First-principles data

[PBEsol on HSE06 geometries] wurtzite ZnO (P63mc), Mg on Zn's site next to a vacancy of Zn, charge -1, spin 1/2, about Cs symmetry, nucleus: Zn with 4 O at 1.93 to 2.00 Å, 2.0 Å from the atom with the most spin, mean of 2 alike (remark: the isotropic part lacks core polarization): isotropic hyperfine coupling constant of ⁶⁷Zn = -12.6 MHz, axial hyperfine parameter b(⁶⁷Zn) (where A∥ = a + 2b) = -1.71 MHz
[r2SCAN with semicore states] amorphous In-Ga-Zn-O (In:Ga:Zn = 3:1:2), O atom (bonded to 1 In and 2 Zn at 1.87 to 2.00 Å), pristine structure from quench run 5 (remark: such values missed their lab check; a learned potential made the glass): ¹⁷O QCC (C_Q) = 3.97 MHz
[r2SCAN with semicore states] a-InGaZnO4 (low density, 5.24 g/cc), O atom (bonded to 1 In, 1 Ga and 2 Zn at 1.94 to 2.22 Å), pristine structure from quench run 1 (remark: such values missed their lab check; a learned potential made the glass; the sign means little, as η is near 1): ¹⁷O QCC (C_Q) = 2.59 MHz
[GGA-PBEsol] O segregant at the Σ3 (112)[1-10] STGB in bcc W, A = 0.74 nm² per solute (remark: only its sign in r2SCAN was checked against measurements): Rice-Wang change in work of separation per solute atom, solute at its most stable site on either fracture surface (negative if embrittling) = -3.54 eV